Computed values

Formula & Space group & Theory & Remark & Result \\
\hline
Ge6SnSe8 & R-3 & DFT-LDA & - & directionally averaged hole effective mass (harmonic mean) 0.851 m0 \\
SbTeCl & P3m1 & PBEsol+D3(BJ) & - & directionally averaged hole effective mass (harmonic mean) 0.667 m0 \\
KIBr & C2/m & r²SCAN & doubtful & directionally averaged hole effective mass (harmonic mean) 2.082 m0 \\
InCuSrSe3 & Cmcm & r²SCAN & doubtful & directionally averaged hole effective mass (harmonic mean) 0.513 m0 \\
ZnCaO2 & Pnma & r2SCAN+D3(BJ)-ATM & - & directionally averaged hole effective mass (harmonic mean) 1.329 m0 \\
ordered Cd0.2Zn0.8Se0.8Te0.2 & C2 & r²SCAN & doubtful & directionally averaged hole effective mass (harmonic mean) 0.557 m0 \\
Nb4Sr4BaO15 & P3m1 & r²SCAN & - & directionally averaged hole effective mass (harmonic mean) 1.488 m0 \\
ordered ZnSn0.5Ge0.5O3 & R3 & GGA-PBEsol & - & directionally averaged hole effective mass (harmonic mean) 2.607 m0; modulus of rigidity (Hill average) 91.01 GPa; VRH-averaged elastic modulus E 237.6 GPa; highest Γ-point phonon frequency of the simulation cell 703.5 cm-1; ZnSnO3–ZnGeO3 mixing energy (R3c endmembers as reference) 2.989 meV atom⁻¹; VRH Poisson's ratio 0.305 \\